## NiCl2(10-14) slab with one more NiCl2 unit, reaction Ni(NH3)* + 2 Cl* → NiCl2(NH3)(g) at the added Ni atom (originally bonded to 4 Cl), 1.44 nm^2 surface supercell
rev-vdW-DF2//r2SCAN+rVV10 results
remark: not checked against measurements
desorption energy of the etch product: 1.60 eV

## a shorted capacitor of polar (Pca21) Hf0.5Zr0.5O2 (001) between Ti-ended TiN(111) electrodes, 8 cation planes thick, ordered alloy, rock-salt TiN strained to fit the film, abrupt single-domain model, polarization counted from cubic fluorite, with 1/2 O removed for each outermost cation at its top interface, polarized toward the top interface
HSE06 band edges on the r2SCAN+rVV10 line-up results
remark: this method missed its lab check; the film became distorted at an interface
electron barrier (interface that the polarization points away from): 1.28 eV
electron barrier (interface that the polarization points toward): 1.06 eV
hole barrier (interface that the polarization points away from): 4.47 eV
hole barrier (interface that the polarization points toward): 4.69 eV

## rutile GeO2 (space group P42/mnm), F migration by the vacancy mechanism, path: the lowest for long-range travel, on O's site, paired with a vacancy of O, charge +1
DFT (r2SCAN) results
remark: a rival form or path lies close; a loosely converged saddle; not checked against measurements
migration volume (positive if pressure raises the barrier): 14.9 Å³
slope of the migration barrier with tensile biaxial strain in the (001) plane: -387 meV/%
slope of the migration barrier with tensile strain under uniaxial stress along [100]: -102 meV/%

## the reaction Al(C2H5)2* + TiI4* → Al(C2H5)2I* + TiI3* on Al-terminated Al3Ti(110)
rev-vdW-DF2 results
remark: this method missed its lab check; the saddle is only one stage's, and another may be higher; DFT didn't follow the whole path
activation barrier from the separately adsorbed reactants: 0.21 eV

## amorphous HfO2 with 6.7 OH per nm², reaction Hf(NO3)4 → Hf(NO3)3* + NO3*, 1.19 nm² cell, gas at 10 Pa
transition-state theory on HSE06-D3(BJ)//r2SCAN+rVV10 results
remark: r2SCAN+rVV10 missed its lab check on sticking probabilities; a higher saddle may lie on the way; a lower, reacted state exists; one patch of a glass that a learned potential made; the product can fall back, so it assumes a further step that takes 1 s
log10 of the net rate per site in s⁻¹, ignoring competing reactions (150 °C): 3.8
log10 of the net rate per site in s⁻¹, ignoring competing reactions (250 °C): 3.4
log10 of the net rate per site in s⁻¹, ignoring competing reactions (350 °C): 3.0
log10 of the net rate per site in s⁻¹, ignoring competing reactions (450 °C): 2.4

## an isolated pair of neutral Hf atoms, lowest electronic state found, head-on collision, by centre-of-mass energy
scalar-relativistic LDA results
remark: not checked against measurements
distance of closest approach (at 300 eV): 0.966 Å
distance of closest approach (at 1000 eV): 0.746 Å
distance of closest approach (at 3000 eV): 0.570 Å

## gaseous GeCl3(StBu), name: (tert-butanethiolato)trichlorogermane
ωB97M-V//ωB97X-D3(BJ) results
change in the cation's energy on relaxing from the neutral's geometry: -0.37 eV
change in the anion's energy on relaxing from the neutral's geometry: -1.27 eV

## Re on W's site in free-standing monolayer 2H-WSe2
hybrid DFT (HSE06) results
remark: such values missed their lab check
transition level above valence band (+1/0): 1.19 eV
transition level below conduction band (+1/0): 0.88 eV
transition level relative to the vacuum level (+1/0): -4.28 eV
transition level above valence band (0/-1): 1.96 eV
transition level below conduction band (0/-1): 0.12 eV
transition level relative to the vacuum level (0/-1): -3.52 eV

## amorphous In-Ga-Zn oxide (In:Ga:Zn = 1:1:4), Zn atom (neighbours O at 1.90, 1.96 and 1.96 Å; H at 1.71 Å; nearest metal Zn at 2.69 Å; 1.71 Å from the defect) at interstitial H (charge 0; as H on metal; nearest metals Zn at 1.7 Å, In at 2.0 Å, Zn at 2.7 Å, In at 2.8 Å and Zn at 3.2 Å)
DFT (r2SCAN) results
remark: a learned potential made the glass; the structure isn't a minimum in HSE06; this form is never the stable one in HSE06
net s spin on the atom (in its PAW sphere): -0.010 electrons
net p spin on the atom (in its PAW sphere): 0.002 electrons
net d spin on the atom (in its PAW sphere): 0.059 electrons

## homogeneous gas reaction in which TiF4 and Zn(C2H5)2 swap ligands to yield Ti(C2H5)F3 and Zn(C2H5)F
r2SCAN-D4//ωB97X-D3(BJ) results
remark: not checked against measurements; the saddle lies below the separated products
activation enthalpy at 298 K (from separated reactants, singlet path): 7.8 kJ/mol

## the gas-phase reaction SiMe3(O2CH) → SiMe3 + O2CH
ωB97M(2)//PBE0-D3(BJ) results
remark: not checked against measurements
bond dissociation enthalpy at 298 K: 525.6 kJ/mol

## NiAl intermetallic (space group No. 221), Ta substituting for Ni at the (112) antiphase boundary, displacement vector 1/2[11-1]
DFT (r2SCAN) results
remark: not checked against measurements; may be too low, as whole planes slid
segregation energy (on the site nearest the fault plane, negative if bound): -1.388 eV

## PbTiO3 with the perovskite structure, (001) film at +3% biaxial strain, space group Pmc21, pseudocubic axes a ≤ b
PBEsol on r2SCAN+rVV10 geometries results
remark: not checked against measurements; functionals give different space groups
mean Born effective charge of Pb along a: 3.64 e
mean Born effective charge of Pb along b: 3.64 e
mean Born effective charge of Pb along c: 3.73 e
mean Born effective charge of Ti along a: 5.37 e
mean Born effective charge of Ti along b: 5.37 e
mean Born effective charge of Ti along c: 6.16 e

## surface step H2O* + Cl* → HCl* + OH* on the (0001) face of ruthenium
RPBE//rev-vdW-DF2 results
remark: not checked against measurements
reaction energy (each species adsorbed separately): 1.50 eV

## amorphous SiO2 dried to 1.4 free OH per nm², with strained Si atoms exposed, AsH3 adsorbed, simulation cell cross-section 1.45 nm²
transition-state theory on optB88-vdW//r2SCAN+rVV10 results
remark: not checked against measurements; one patch of a glass that a learned potential made; the slab has a lower form
Arrhenius activation energy of molecular desorption (250 °C): 0.29 eV
log10 of the rate constant of molecular desorption in s⁻¹ (150 °C): 11.7
log10 of the rate constant of molecular desorption in s⁻¹ (250 °C): 12.3
log10 of the rate constant of molecular desorption in s⁻¹ (350 °C): 12.8
log10 of the rate constant of molecular desorption in s⁻¹ (450 °C): 13.1

## gas-phase reaction GeCl2(PH3) → GeCl2 + PH3
r2SCAN-D4//PBE0-D3(BJ) results
remark: not checked against measurements
bond dissociation enthalpy at 298 K: 45.2 kJ/mol